First-principles data

DFT-r2SCAN gives Tb2Ni2Zn(013) (space group Immm, #71) (spin-unpolarized) a work function of 3.2 eV. DFT-r2SCAN gives the (0001) surface of Hf2CS MAX phase (space group P63/mmc) a work function of 5.2 eV. DFT-r2SCAN gives Ho2Al3Si2(001) (space group C2/m, #12) a work function of 3.8 eV. DFT-r2SCAN gives Hf2Zn3(100) (space group Cmcm, #63) a work function of 3.7 eV. r2SCAN+rVV10 predicts that YPtAs(10-14) (space group P63/mmc, #194) has a work function of 3.9 eV. DFT-r2SCAN gives the (101) surface of β-Sn (space group I41/amd) a work function of 4.2 eV. When Sn (I41/amd) is measured, the work function is 4.38 eV (average of many determinations). DFT-r2SCAN gives YRh2B2C(110) (space group I4/mmm, #139) a work function of 3.8 eV. DFT-r2SCAN predicts that Zr2RuGa3(010) (space group Cm, #8) has a work function of 4.1 eV. DFT-r2SCAN predicts that Fe5B2(131) (space group Cmmm, #65) has a work function of 4.4 eV. DFT-r2SCAN gives Ba3Ag3Zn(021) (space group Cmcm, #63) a work function of 2.3 eV. DFT-r2SCAN predicts that the (10-1) surface of Y6RuSe5 (space group C2/m) has a work function of 2.9 eV. r2SCAN+rVV10 gives Sc3BiO(110) (space group Pm-3m, #221) a work function of 3.4 eV. r2SCAN+rVV10 gives Tl2Cu2SnTe4(123) (space group Ibam, #72) a work function of 4.6 eV. DFT-r2SCAN gives MgZr2Ga2(310) (space group P4/mbm, #127) a work function of 3.9 eV. DFT-r2SCAN predicts that YPo(100) (space group Fm-3m, #225) has a work function of 3.3 eV. DFT-r2SCAN predicts that the (110) surface of Ba5Mg4Ag4 (space group I4/m) has a work function of 2.3 eV.